According to DFT (r2SCAN), Cu incorporated on the Pt sublattice in L12 CrPt₃ (1 in 24) has a D(E) averaged from about 0.4 eV below to about 0.4 eV above E_F of 1.049 states/eV per atom, a spin polarization near the Fermi level of 50.09 %, a total spin moment m_s of the cell of 23.19 Bohr magnetons and a largest on-site spin moment of 3.196 Bohr magnetons.

According to DFT-PBEsol, PuSe (Fm-3m) has a D(E) averaged from about 0.4 eV below to about 0.4 eV above E_F of 3.022 states/eV per atom, a spin polarization near the Fermi level of 90.77 % and a largest on-site spin moment of 5.024 Bohr magnetons.

According to rVV10, Bi substituting for S (site 3 of 4) in Nb2MoReS8 (Imm2) (1 in 16) (remark: doubtful: the average over energy may be far from the value at the Fermi level itself, and can even change the other way) has a D(E) averaged from about 0.4 eV below to about 0.4 eV above E_F of 0.588 states/eV per atom.

At the r2SCAN+SOC level, orthorhombic CaRhZn₂ (Cmcm, no. 63) shows a D(E) averaged from about 0.4 eV below to about 0.4 eV above E_F of 0.418 states/eV per atom.

According to DFT (r2SCAN), Ni substituting for Pd (site 2 of 3) in Hf3Pd5 (P4/mmm) (1 in 20) has a D(E) averaged from about 0.4 eV below to about 0.4 eV above E_F of 0.495 states/eV per atom.

At the optPBE-vdW level, a neutral vacant Mo site in a sheet of WMo₂O₈ (33-atom cell) (remark: doubtful: a missing or small moment may come from starting with too little spin, or none) shows a D(E) averaged from about 0.4 eV below to about 0.4 eV above E_F of 0.450 states/eV per atom.

At the DFT (LDA) level, a neutral vacant Al site in trigonal Sc₃AgAl₃Ge₂ (P31m, no. 157) (27-atom cell) shows a D(E) averaged from about 0.4 eV below to about 0.4 eV above E_F of 0.516 states/eV per atom.

According to DFT (r2SCAN), Fe incorporated on the Cr sublattice in A15 Cr₃Rh (1 in 24) (remark: doubtful: the cells may be in different spin or electronic states, so their differences needn't come from the stated change) has a D(E) averaged from about 0.4 eV below to about 0.4 eV above E_F of 0.975 states/eV per atom.

At the AM05 level, tetragonal YIn₇P₈ (P4/mmm, no. 123) (far pair) shows a D(E) averaged from about 0.4 eV below to about 0.4 eV above E_F of 0.478 states/eV per atom.

At the optPBE-vdW level, Sn incorporated on the Zr sublattice (6-fold site) in hexagonal Zr₃AlN₂ (P6₃/mmc, no. 194) (1 in 24) (remark: doubtful: the cell's symmetry or starting geometry may have kept it from a lower structure) shows a D(E) averaged from about 0.4 eV below to about 0.4 eV above E_F of 0.460 states/eV per atom.

According to hybrid DFT (HSE06), Nb3MnSe6 (P6322) has a D(E) averaged from about 0.4 eV below to about 0.4 eV above E_F of 0.301 states/eV per atom and a largest on-site spin moment of 4.298 Bohr magnetons.

At the r2SCAN+rVV10 level, Bi substituting for Hf in HfTe3 (P21/m) (1 in 8) shows a D(E) averaged from about 0.4 eV below to about 0.4 eV above E_F of 0.322 states/eV per atom.